{"formula": "Zr₆GaZn", "sg": "P6̄m2, no. 187", "xc": "N12", "cell volume per atom [Å³ per atom]": 20.2}
{"formula": "WV2N", "sg": "C2/m", "xc": "r2SCAN", "electron-phonon resistivity at 300 K [μΩ cm]": 25.6}
{"formula": "Zn₄Hf₄BiSb₃", "sg": "I4mm, no. 107", "xc": "r2SCAN", "D_calc [g/cm3]": 10.05, "mean nearest-neighbour distance [Å]": 2.791, "unit-cell parameter a [Å]": 6.111, "c-axis length [Å]": 13.72, "average distance from Bi to its 9 nearest neighbors [Å]": 3.036, "average distance from Sb to its 9 nearest neighbors [Å]": 3.006}
{"formula": "La₂RuSe", "sg": "R3̄m, no. 166", "xc": "r2SCAN", "enthalpy of formation [eV atom⁻¹]": -1.11}